First-principles data

| crystal | space group | case | functional | D(E) averaged from about 0.2 eV below to about 0.2 eV above EF [states/eV per atom] |
|---|---|---|---|---|
| tetragonal SnPd5Se2 | I4/mmm | two-dimensional structure, 2-layer slab | DFT (r2SCAN) | 0.448 |
| Ba2Sr3Pd | Immm | (100) surface, 8.8 Å film | r2SCAN+SOC | 0.955 |